formula & functional & result \\
\hline
Ru Σ7(21-30) with two P & PBE & grain-boundary energy γGB -0.470 J/m²; grain boundary embrittling potency 1.31 eV per solute; grain boundary expansion 0.880 angstrom \\
Σ = 5 (310) boundary in molybdenum with two C segregants & DFT-PBE & grain-boundary energy γGB -0.744 J/m²; grain boundary embrittling potency 0.092 eV per solute; segregation energy of the least strongly bound solute atom -2.31 eV; grain boundary expansion 0.435 angstrom \\